Computed values

Compound; Case; Method; Remark; Result
unsupported 8-cation-layer HfO2 (100) slab cleaved from the tetragonal P42/nmc phase; planes indexed using lattice constants 3.6, 3.6, 5.2 Å, after adsorption of 1 H2O on each face of the 37 Å² cell; r2SCAN+rVV10; "not checked against measurements; it may have no barrier to the lower form; sensitive to the arrangement of H; only metastable"; size of the vacuum-level shift from one face to the other 1.11 eV
unsupported 6-cation-layer Hf0.5Zr0.5O2 (110) slab cleaved from the tetragonal P42/nmc phase; 4 H2O adsorbed on each side of the slab per 26 Å² cell, Hf and Zr on alternating planes, indexed to a 3.6 × 3.6 × 5.2 Å bulk cell; LDA on r2SCAN+rVV10 geometries; "not checked against measurements; some molecules are loosely bound and turn easily; sensitive to the arrangement of H"; size of the vacuum-level shift from one face to the other 0.01 eV
slab model of the monoclinic ZrO2 (010) surface (P21/c, free-standing, 6 cation layers); 2 HCl adsorbed on each surface per 27 Å² cell; HSE06 on r2SCAN+rVV10 geometries; "not checked against measurements; sensitive to the arrangement of H"; "size of the vacuum-level shift from one face to the other 0.00 eV; ionization potential change ΔI compared with the bare slab (bulk valence band top to vacuum level, both faces averaged) 0.43 eV"